Hg2Ge2PAs3 (C2) was studied in GGA-PBEsol, where its ΔEf equals 0.03 eV/atom.
the In3Se (10-10) surface (R-3m) (d_slab = 5.7 Å) was studied in DFT-LDA (remark: doubtful: it includes the strain energy of another functional's geometry), where its surface formation energy equals 0.52 J m⁻².
HfSn3S6Se2 (C2/m) was studied in DD-r²SCANH, where its computed largest gap near EF equals 1.420 eV and its computed electronic gap between occupied and empty levels equals 1.420 eV.
A neutral vacancy on the Ge sublattice (V_Ge) in AgGeAsO5 (C2/c) (32 atoms/cell) was studied in GGA-PBEsol, where its total spin magnetic moment of the cell equals 0.000 Bohr magnetons and its largest atomic spin magnetic moment equals 0.301 Bohr magnetons.
Ge at the As position (Ge_As) (site 2 of 2) in ordered InP0.5As0.25Sb0.25 (Cm) (1 out of 6) was studied in GGA-PBEsol, where its computed electronic gap between occupied and empty levels equals 0.000 eV.
Within GGA-PBEsol, a neutral Ac interstitial in LiAcSbH (P3m1) (32-atom cell, from the pure elements) is found to have an energy of formation of 6.35 eV.
the CaPd2Sn (100) surface (Pna2_1) (d_slab = 7.5 Å) was studied in HSE, where its D(E) averaged from about 0.2 eV below to about 0.2 eV above EF equals 0.435 states/eV per atom.
the BaAg2 (11-20) surface (P6/mmm) (d_slab = 7.2 Å) was studied in GGA-PBEsol, where its WF equals 3.08 eV.
Within PET-OMAD-S (machine-learned potential), TiTaW4 (Cmmm) is found to have a bulk modulus of 231 GPa.
the Ag4CuAl3 (110) surface (P2/m) (d_slab = 7.4 Å) was studied in DFT-LDA, where its WF equals 4.68 eV.
the K4ZnSb2 (11-20) surface (R-3m) (d_slab = 14.8 Å) was studied in r²SCAN+rVV10, where its conduction band minimum below the vacuum level equals 2.31 eV.
Within HSE, Y substituting for Zr in BaZrO3 (I4/mcm) (1 in 8) (remark: doubtful: it includes the strain energy of another functional's geometry) is found to have a substitution energy E_sub of 3.92 eV.